Calculated properties

HSE06 on a learned potential's paths gives Zn vacancy (V_Zn) diffusion in orthorhombic N2 O1 Ti1 Zn2 (Cmc21, orthorhombic) (ion charge: 2, path: the easiest) an activation energy for migration of 0.55 eV. HSE06 gives Zr_i migration in orthorhombic Si2N2O (Cmc21, orthorhombic) (+2 charge state, unpaired electrons: 2) an E_mig along [0 0 1] of 1.30 eV. r²SCAN predicts that Br migration by the interstitial mechanism in AlN (P63mc) (wurtzite, charge -1) (remark: r2SCAN's barrier changed by +0.30 eV from the smaller supercell to the larger, so it may not be converged in the cell's size) has a migration energy barrier E_m parallel to the (0 0 1) plane of 1.24 eV and a 3D migration energy E_m (upper bound) of 2.02 eV. RPA+ on HSE06's orbitals predicts that Al_i migration in Ga1 N1 (+1 charge state) (remark: this method missed its lab check) has an energy barrier for diffusion within the (0 0 1) plane of 1.47 eV. RPA+ on r²SCAN's orbitals gives Ge_i migration in In1 P1 (+2 charge state) a 3D migration barrier of 1.26 eV. HSE06 gives diffusion of Ge-site La via Ge vacancies in rutile GeO2 (-5 charge state) (remark: this method missed its lab check) a migration energy E_m parallel to [0 0 1] of 2.70 eV. CCSD(T) embedded in RPA+ predicts that H_i migration in tetragonal ZrO2 (-1 charge state) (remark: this method missed its lab check) has a 3D migration barrier of 1.23 eV. HSE06 gives C migration by the interstitial mechanism in GaAs (zinc-blende, charge 0, unpaired electrons: 2) (remark: The search reached its limit of time before it had tried every likely hop, so a lower path is likelier than usual; If the spin changes on the way, to 0 unpaired electrons, the barrier in r2SCAN could be as low as 0.86 eV; If the spin changes on the way, to 0 unpaired electrons, the barrier in HSE06 could be as low as 0.87 eV) a 3D migration barrier of 1.12 eV. r²SCAN gives diffusion of Te-site Se via Te vacancies in Te1 Zn1 (+2 charge state) a 3D migration barrier of 1.76 eV and a max. E_TS over solute jumps of 1.76 eV. r²SCAN+rVV10 on a learned potential's paths gives Ag_i migration in orthorhombic Ag1 Hg1 I1 S1 (Pmma, orthorhombic) (ion charge: 1, path: the easiest) an activation energy for migration of 0.14 eV. HSE06 on a learned potential's paths predicts that Se_i migration in monoclinic La1 Se6 Y3 (P21/m, monoclinic) (path: the easiest) has an activation energy for migration of 0.53 eV. r²SCAN on a learned potential's paths predicts that La vacancy (V_La) diffusion in cubic LaAlO3 (Pm-3m, cubic) (ion charge: 3, path: the easiest) has an activation energy for migration of 4.93 eV.